1. an extra O atom in amorphous Ti35Si22N43, in one cell, at the most stable site, with nearby atoms Si 1.63, Ti 2.02, Ti 2.14 Å away, without zero-point energy: PBEsol on rescaled r2SCAN geometries (remark: not checked against measurements; a most stable site has a host atom moved to another place, and a lower one may have been missed; a learned potential made the glass) energy of solution per solute atom at the most favorable site with respect to gas-phase triplet O2 -4.26 eV